Computed values

- CrLiS2 [Fd-3m]: r2SCAN+rVV10 largest atomic moment 2.79 μB, magnetisation 0.56 T, lead of parallel spins over the best other order 2 meV per magnetic atom [experiment: CrLiS2 (P-3m1): ordered moment 2.26 μB (for Cr, powder neutron diffraction)]
- Ni5SbO8 [Immm]: r2SCAN+U (remark: the magnetic order is undecided) largest atomic moment 1.68 μB, magnetisation 0.08 T, lead of parallel spins over the best other order -73 meV per magnetic atom
- CoLaNS [P63mc]: r2SCAN+rVV10 largest atomic moment 2.09 μB, magnetisation 0.00 T, lead of parallel spins over the best other order -31 meV per magnetic atom
- Na2CuCoF6 [P21/c]: r²SCAN largest atomic moment 2.53 μB, magnetisation 0.20 T, lead of parallel spins over the best other order -25 meV per magnetic atom
- He2FeZrF6 [I4/mmm]: r2SCAN+U largest atomic moment 3.48 μB, magnetisation 0.00 T, lead of parallel spins over the best other order -1 meV per magnetic atom
- VLiK2Br6 [C2/m]: r2SCAN+rVV10 (remark: the magnetic order is undecided) largest atomic moment 1.81 μB, magnetisation 0.00 T
- MnFeBr4 [R-3m]: r2SCAN+U+rVV10 largest atomic moment 4.55 μB, magnetisation 0.07 T, lead of parallel spins over the best other order -1 meV per magnetic atom
- MnCuLiTe2 [Fdd2]: r²SCAN largest atomic moment 4.26 μB, magnetisation 0.00 T, lead of parallel spins over the best other order -87 meV per magnetic atom
- TcFeO3 [P-1]: r2SCAN+U largest atomic moment 3.35 μB, magnetisation 0.00 T, lead of parallel spins over the best other order -133 meV per magnetic atom
- Mn3P3N8 [R-3m]: GGA-PBE largest atomic moment 1.74 μB, magnetisation 0.59 T, size of the spin polarisation at Fermi level 87 %, lead of parallel spins over the best other order 24.7 meV per magnetic atom
- WLiF6 [P-1]: r2SCAN+U (remark: the magnetic order is undecided) largest atomic moment 0.45 μB, magnetisation 0.11 T, lead of parallel spins over the best other order 0.0 meV per magnetic atom
- orthorhombic VO5S: r2SCAN+U largest atomic moment 0.74 μB, magnetisation 0.00 T, lead of parallel spins over the best other order -3 meV per magnetic atom
- Os2PbO6 [Cmmm]: r²SCAN largest atomic moment 0.85 μB, magnetisation 0.00 T, lead of parallel spins over the best other order -131 meV per magnetic atom
- WCl3 [Pm-3m]: r2SCAN+U+rVV10 largest atomic moment 1.88 μB, magnetisation 0.00 T, lead of parallel spins over the best other order -181 meV per magnetic atom
- PtCo2O5 [C2/c]: r²SCAN largest atomic moment 0.06 μB, magnetisation 0.00 T, lead of parallel spins over the best other order 18 meV per magnetic atom
- Mn4ThAs4 [P2/m]: r²SCAN largest atomic moment 4.04 μB, magnetisation 0.00 T, lead of parallel spins over the best other order -264 meV per magnetic atom
- Eu2H6BCl [Cm]: r²SCAN largest atomic moment 6.72 μB, magnetisation 1.34 T, lead of parallel spins over the best other order 1 meV per magnetic atom
- Rb7Fe2F11 [I4/mmm]: r2SCAN+U (remark: the magnetic order is undecided) largest atomic moment 3.45 μB, magnetisation 0.00 T
- Cu3Mg3EuBa2 [Amm2]: GGA-PBE largest atomic moment 6.76 μB, magnetisation 0.35 T, size of the spin polarisation at Fermi level 13 %
- VO2 [Pca21]: GGA-PBE largest atomic moment 0.85 μB, magnetisation 0.43 T, size of the spin polarisation at Fermi level 100 %, lead of parallel spins over the best other order 19 meV per magnetic atom
- MnRbS2 [C2/m]: GGA-PBE largest atomic moment 3.39 μB, magnetisation 0.00 T, size of the spin polarisation at Fermi level 0.0 %, lead of parallel spins over the best other order -111 meV per magnetic atom
- MnSr2Li2N4 [C2/c]: r²SCAN largest atomic moment 0.84 μB, magnetisation 0.10 T, size of the spin polarisation at Fermi level 100 %, lead of parallel spins over the best other order 7 meV per magnetic atom
- Ag3Co2F7 [P-1]: r2SCAN+U largest atomic moment 2.61 μB, magnetisation 0.00 T, lead of parallel spins over the best other order -11 meV per magnetic atom
- CrPSe3 [C2/m]: GGA-PBE largest atomic moment 2.69 μB, magnetisation 0.00 T, size of the spin polarisation at Fermi level 0.0 %, lead of parallel spins over the best other order -1 meV per magnetic atom